CuHfNbTi (P4mm, tetragonal) by HSEsol → computed bandgap 0.00 eV
AlCo3GaSr (P63/mmc, hexagonal) by HSE → computed bandgap 0.00 eV
WH (P63/mmc), -4.5% biaxial strain in the (0001) plane, other dimensions held by HISS+SOC → computed bandgap 0.00 eV
Al4P4SZn (R3m, rhombohedral), on the lattice of ZnGa4P4S by GW (G0W0 from r2SCAN) → computed bandgap 2.50 eV
AsCuSiTe (R3m, rhombohedral) by HSE → computed bandgap 0.00 eV
GaGeNaS2Se2 (C2, monoclinic) by SCAN → computed bandgap 2.69 eV
BiCdCl6In (P312, trigonal) by DD-r2SCANH → computed bandgap 4.79 eV
AsBiIn3P (Imm2, orthorhombic), on the lattice of In3PAsSb by optB88-vdW → computed bandgap 0.00 eV
HfMoRuTa (P4mm, tetragonal) by LDA → computed bandgap 0.00 eV
GeMo7 (Pm-3, cubic) by GGA-PBEsol → computed bandgap 0.00 eV
NbVW (I4mm, tetragonal) by GGA-PBEsol → computed bandgap 0.00 eV
Ge3Pb5 (R3m, rhombohedral) by LDA → computed bandgap 0.00 eV